Calculated properties

At the WC level, In<sub>2</sub>Ge<sub>2</sub>Ga<sub>2</sub>Te<sub>5</sub>Se (Amm2, no. 38) (remark: doubtful: it includes the strain energy of another functional's geometry) shows an enthalpy of mixing ΔH<sub>mix</sub> from the I4mm end members InGeGaTe<sub>3</sub> and InGeGaSe<sub>3</sub> of 13.47 meV atom⁻¹.
According to DFT-PBEsol, In<sub>2</sub>Ge<sub>2</sub>Ga<sub>2</sub>Te<sub>3</sub>Se<sub>3</sub> (Amm2, no. 38) (remark: doubtful: the cell and its end members may not have kept one structure) has an enthalpy of mixing ΔH<sub>mix</sub> from the I4mm end members InGeGaTe<sub>3</sub> and InGeGaSe<sub>3</sub> of 15.97 meV atom⁻¹.